Calculated properties

Q: What does rev-vdW-DF2 give for the band of the Al-O stretch of OH bonded to two Al (mixed with the motion of the slab's own bonds; one mode per cell) at the reacting site before the step O-HfCl3* + H2O → O-HfCl2(OH)* + HCl (earlier: HfCl4 binds at O-H and loses Cl as HCl) on hydroxylated α-Al₂O₃(0001) with a bridging OH density of 15.3 nm⁻² (supercell cross-section 1.4 nm²) (remark: not checked against measurements; less sure, as it couples to atoms that were held)?
A: The infrared intensity (per cell, field normal to the surface) is 4.9 km/mol.